{"formula": "tetragonal HfFr4Te4", "sg": "#121", "xc": "r2SCAN+rVV10", "formation energy [eV per atom]": -1.20}
{"formula": "tetragonal AgRu2La3", "sg": "#123", "xc": "DFT-r2SCAN", "formation energy [eV per atom]": -0.22}
{"formula": "BaCu2Bi2", "sg": "P4/nmm", "xc": "r2SCAN+rVV10", "formation energy [eV per atom]": -0.40}
{"formula": "monoclinic CoVP2O8", "sg": "#11", "xc": "r2SCAN+U", "formation energy [eV per atom]": -2.28}
{"formula": "rhombohedral Sn2EuI6", "sg": "#166", "xc": "r2SCAN+rVV10", "formation energy [eV per atom]": -0.96}
{"formula": "Sr2UO4", "sg": "Pbam", "xc": "r2SCAN+U", "formation energy [eV per atom]": -3.37}
{"formula": "tetragonal Au5KCs4", "sg": "#123", "xc": "DFT-r2SCAN", "formation energy [eV per atom]": -0.35}
{"formula": "tetragonal SnHg2Cs2Br4", "sg": "#139", "xc": "r2SCAN+rVV10", "formation energy [eV per atom]": -1.19}
{"formula": "Ca2GeSi2", "sg": "C2/m", "xc": "DFT-r2SCAN", "formation energy [eV per atom]": -0.47}
{"formula": "orthorhombic LaSiF", "sg": "#63", "xc": "DFT-r2SCAN", "formation energy [eV per atom]": -2.44}
{"formula": "monoclinic Ta2Te3", "sg": "#11", "xc": "r2SCAN+rVV10", "formation energy [eV per atom]": -0.36}
{"formula": "tetragonal In2Ir2Ni4C", "sg": "#123", "xc": "DFT-r2SCAN", "formation energy [eV per atom]": -0.08}
{"formula": "trigonal TaNpBaO6", "sg": "#163", "xc": "DFT-r2SCAN", "formation energy [eV per atom]": -3.26}
{"formula": "tetragonal Al2Pd3Nb", "sg": "#123", "xc": "DFT-r2SCAN", "formation energy [eV per atom]": -0.70}
{"formula": "Cs2MgMnF6", "sg": "R3m", "xc": "r2SCAN+U", "formation energy [eV per atom]": -3.27}
{"formula": "SrPdP", "sg": "Pmc21", "xc": "DFT-r2SCAN", "formation energy [eV per atom]": -1.10}